Computed values

| formula | symmetry | case | method | strain perpendicular to the (001) plane [%] |
|---|---|---|---|---|
| CoPt₂NiAl₄ | Amm2, orthorhombic | biaxial ε∥ = +4.5%, (001) plane | DFT-PBEsol | -4.110 |